DFT results

At the LAK on r2SCAN geometries level, Sn-substituted InP (F-43m, 1.56% Sn occupancy on the P site, 3.1×10²⁰ cm⁻³) (periodic doping, neutral charge state, lattice vectors held at pristine r2SCAN+rVV10 values, SOC off) (remark: not checked against measurements; its carriers are neither clearly free nor bound; the valence band edge is ill-defined) shows a calculated centre of gravity of the minority-spin impurity band in the band gap above the top of the valence band of 0.23 eV, a calculated onset of the impurity band in the gap (minority spin, VBM set to zero) of 0.01 eV, a calculated upper edge of the minority-spin impurity band in the gap, measured from the valence band maximum of 0.40 eV, an in-gap impurity band (IB) occupancy for minority spin of 67 %, a projection of the spin-down (minority) in-gap impurity band onto the Sn atom of 27 % and a total projected weight on Sn's neighbors of the in-gap impurity states in the minority spin channel of 22 %.

According to TASK on r2SCAN geometries, Ge-substituted AlP (F-43m, 3.12% Ge occupancy on the P site, 7.6×10²⁰ cm⁻³) (periodic doping, neutral charge state, lattice vectors held at pristine r2SCAN values, -43m symmetry at the dopant, SOC off) (remark: not checked against measurements; another form is close in energy, and other methods may prefer it; its carriers are neither clearly free nor bound; the valence band edge is ill-defined) has a calculated centre of gravity of the minority-spin impurity band in the band gap above the top of the valence band of 0.30 eV, a calculated onset of the impurity band in the gap (minority spin, VBM set to zero) of 0.03 eV, a calculated upper edge of the minority-spin impurity band in the gap, measured from the valence band maximum of 0.47 eV, an in-gap impurity band (IB) occupancy for minority spin of 67 %, a projection of the spin-down (minority) in-gap impurity band onto the Ge atom of 34 % and a total projected weight on Ge's neighbors of the in-gap impurity states in the minority spin channel of 15 %.

According to TASK on r2SCAN geometries, AlSb (F-43m) with Sn on 6.25% of the Al sites (1.1×10²¹ cm⁻³) (periodic array of neutral dopants, at the undoped r2SCAN+rVV10 lattice, no spin-orbit coupling) (remark: not checked against measurements) has a calculated centre of gravity of the minority-spin impurity band in the band gap above the top of the valence band of 1.87 eV, a calculated onset of the impurity band in the gap (minority spin, VBM set to zero) of 1.50 eV, a calculated upper edge of the minority-spin impurity band in the gap, measured from the valence band maximum of 1.99 eV, an in-gap impurity band (IB) occupancy for minority spin of 10 %, a projection of the spin-down (minority) in-gap impurity band onto the Sn atom of 21 % and a total projected weight on Sn's neighbors of the in-gap impurity states in the minority spin channel of 52 %.

According to r²SCAN, C-doped InAlP2 (P-4m2, 1.4×10²¹ cm⁻³, 12.5% of Al sites substituted) (ordered alloy, periodic neutral dopants, undoped r2SCAN lattice parameters, site sym. m, w/o SOC) (remark: not checked against measurements; another form is close in energy, and other methods may prefer it; the valence band edge is ill-defined) has a calculated centre of gravity of the minority-spin impurity band in the band gap above the top of the valence band of 1.48 eV, a calculated onset of the impurity band in the gap (minority spin, VBM set to zero) of 1.30 eV, a calculated upper edge of the minority-spin impurity band in the gap, measured from the valence band maximum of 1.56 eV, an in-gap impurity band (IB) occupancy for minority spin of 0.0 %, a projection of the spin-down (minority) in-gap impurity band onto the C atom of 29 % and a total projected weight on C's neighbors of the in-gap impurity states in the minority spin channel of 19 %.

According to TASK on r2SCAN geometries, AlN (hexagonal, P63mc) with 2.78% Pb occupancy on the Al site (1.3×10²¹ cm⁻³) (periodic dopants in the neutral charge state, lattice vectors of the r2SCAN-relaxed undoped host, spin-orbit effects omitted) (remark: not checked against measurements) has a calculated centre of gravity of the minority-spin impurity band in the band gap above the top of the valence band of 3.66 eV, a calculated onset of the impurity band in the gap (minority spin, VBM set to zero) of 3.49 eV, a calculated upper edge of the minority-spin impurity band in the gap, measured from the valence band maximum of 3.75 eV, an in-gap impurity band (IB) occupancy for minority spin of 0.0 %, a projection of the spin-down (minority) in-gap impurity band onto the Pb atom of 36 % and a total projected weight on Pb's neighbors of the in-gap impurity states in the minority spin channel of 53 %.

At the LAK on r2SCAN geometries level, bulk ZnSe (F-43m) in which Sb substitutes for 6.25% of the Se (N_Sb = 1.4×10²¹ cm⁻³) (periodic dopants in the neutral charge state, lattice vectors of the r2SCAN-relaxed undoped host, spin-orbit effects omitted) (remark: not checked against measurements; its carriers are neither clearly free nor bound; the valence band edge is ill-defined) shows a calculated centre of gravity of the minority-spin impurity band in the band gap above the top of the valence band of 0.36 eV, a calculated onset of the impurity band in the gap (minority spin, VBM set to zero) of 0.12 eV, a calculated upper edge of the minority-spin impurity band in the gap, measured from the valence band maximum of 0.65 eV, an in-gap impurity band (IB) occupancy for minority spin of 70 %, a projection of the spin-down (minority) in-gap impurity band onto the Sb atom of 40 % and a total projected weight on Sb's neighbors of the in-gap impurity states in the minority spin channel of 20 %.